| compound | symmetry | case | observed | theory | remark | calculated VBM–CBM gap [eV] |
|---|---|---|---|---|---|---|
| In2AuSb3 | Imm2 | on the lattice of In2GaSb3 | - | PBE+D3 | - | 0.00 |
| PbSiCl₆ | C2, No. 5 | uniaxially strained by +2.4% along [100], zero transverse strain | - | HSE06@PBE | - | 4.68 |
| W₂Mo₂Se₇Te | P3m1, No. 156 | (0001) plane strained biaxially by +2% | - | GFN1-xTB (tight binding) | - | 0.86 |
| Bi₂GaInO₆ (bismuth gallium indium oxide) | P6̄m2, No. 187 | - | - | PBE0@PBE | - | 3.03 |
| ScAlN₂ (scandium aluminum nitride) | P4/mmm, No. 123 | -2% strain applied along the [100] axis | - | WC | - | 0.49 |
| Sc4YN5 | R-3m | - | - | GGA-PBE | - | 0.00 |
| ZnSiO3 | C2/m | -2.4% biaxial strain in the (010) plane | - | HSE06@PBE | - | 4.83 |
| Mg₂Zr₃O₈ (magnesium zirconium oxide) | P6₃mc, No. 186 | - | - | PBE0 | - | 6.43 |
| NiAl₂ intermetallic | P3̄m1, No. 164 | (0001) plane strained biaxially by +1% | - | AM05 | - | 0.00 |
| Mo₃WS₈ (molybdenum tungsten sulfide) | Imm2, No. 44 | (010) plane strained biaxially by +2% | - | HSE03 | - | 0.85 |
| MgSn₂O₃ (magnesium tin oxide) | - | nanosheet, uniaxially strained by +4% along a shortest lattice vector | - | HSE06@PBE | - | 3.23 |
| AlBN₂ | Amm2, No. 38 | - | - | r2SCAN+rVV10 | - | 3.09 |
| YLaSiGeO₇ | P1, No. 1 | (010) plane strained biaxially by +3.6% | - | HSE | - | 6.01 |
| KNbS₃ (potassium niobium sulfide) | R3m, No. 160 | - | - | GW (G0W0 from PBE) | - | 1.03 |
| NiCu intermetallic | P6̄m2, No. 187 | - | - | SCAN | - | 0.00 |
| silicon dioxide | Fd3̄m, No. 227 | (110) plane strained biaxially by +1% | unstrained SiO2 (α-quartz, P3121): band gap 8.9 eV | HSE | - | 7.02 |
| 2H-tungsten diselenide | - | +1% biaxial (0001) strain at constant perpendicular cell length | unstrained WSe2 (layer-type, P63/mmc): band gap 1.2 eV | r²SCAN | - | 0.99 |
| MgGeNBi | P3m1 | - | - | GGA-PBE | - | 0.00 |
| Ba3Sn2 | P43212 | -1.5% uniaxial strain along [001] | - | HSE06@PBE | doubtful: the k-points may have missed a band edge, or a crossing of bands | 0.87 |
| BaCu₂O₂ (barium copper oxide) | I4₁/amd, No. 141 | (100) plane strained biaxially by -4.5% | - | PW91 | - | 1.09 |
| PtZrS₄ (platinum zirconium sulfide) | P3̄m1, No. 164 | - | - | PBE+D3(BJ) | doubtful: the gap is so narrow that the bands may be crossed or inverted | 0.05 |
| BST50 | I4mm, No. 107 | -1% strain applied along the [100] axis | Ba0.5Sr0.5TiO3 (alloy, Pm-3m): optical gap 3.96 eV (film) | GGA-PBE | - | 1.84 |
| Co₄AlGe (cobalt aluminum germanide) | P6̄m2, No. 187 | using the Co₄InGe cell parameters | - | GGA-PBE | - | 0.00 |
| Sr₄ZrTi₃O₁₂ (strontium zirconium titanium oxide) | Pmmm, No. 47 | pressure: 4 GPa | - | HSE | - | 3.59 |